First-principles data

According to r²SCAN, La$_8$RhAu$_5$ (space group I-4) has a bandgap calculated with spin–orbit coupling (SOC) of 0.00 eV.
According to r²SCAN, BaIrSn$_2$ (space group Cmcm) has a bandgap calculated with spin–orbit coupling (SOC) of 0.00 eV.
At the r²SCAN level, Hf$_2$CuGa (space group Amm2) shows a bandgap calculated with spin–orbit coupling (SOC) of 0.00 eV.
At the r²SCAN level, Hf7Co3 (space group P63mc) shows a bandgap calculated with spin–orbit coupling (SOC) of 0.00 eV.
At the r²SCAN level, La$_2$ScPd$_4$Sn$_3$ (space group P-4m2) shows a bandgap calculated with spin–orbit coupling (SOC) of 0.00 eV.
At the r²SCAN level, Ti$_5$MoIr$_6$ (space group Immm) shows a bandgap calculated with spin–orbit coupling (SOC) of 0.00 eV.
According to HSE, HfTi4Te10 (space group P-3m1) has a bandgap calculated with spin–orbit coupling (SOC) of 0.00 eV.
According to r²SCAN, Hf$_6$Co$_{23}$ (space group Fm-3m) has a bandgap calculated with spin–orbit coupling (SOC) of 0.00 eV.